When the Al0.5Ga0.5As0.5P0.5/germanium heterojunction, (110) orientation, at the in-plane lattice constant of GaAs is calculated with HSE06 + spin-orbit coupling, the valence band offset of Al0.5Ga0.5As0.5P0.5 with respect to Ge is -1.068 eV, the calculated energy gap of Al0.5Ga0.5As0.5P0.5 is 1.983 eV and the calculated energy gap of Ge is 0.711 eV.

We ran a dielectric-dependent hybrid + spin-orbit coupling on the lanthanum indate/Sr0.5Pb0.5HfO3 heterojunction, (001) orientation, at the in-plane lattice constant of Sr0.5Pb0.5HfO3 and found that its valence band offset of LaInO3 with respect to Sr0.5Pb0.5HfO3 is -0.548 eV, its calculated energy gap of LaInO3 is 4.828 eV and its calculated energy gap of Sr0.5Pb0.5HfO3 is 4.271 eV.

We ran a dielectric-dependent hybrid + spin-orbit coupling on the β-Al0.25Ga1.75O3/β-AlIn0.25Ga0.75O3 heterojunction, (−201) orientation, at the in-plane lattice constant of β-AlIn0.25Ga0.75O3 (remark: this method failed a lab check: barrier for holes) and found that its valence band offset of β-Al0.25Ga1.75O3 with respect to β-AlIn0.25Ga0.75O3 is 0.004 eV.

When the Al0.6875Ga0.3125N/Al0.4375Ga0.5625N heterojunction, (0001) orientation, at the in-plane lattice constant of GaN is calculated with HSE06 + spin-orbit coupling (remark: this method failed a lab check: barrier for holes), the valence band offset of Al0.6875Ga0.3125N with respect to Al0.4375Ga0.5625N is -0.127 eV.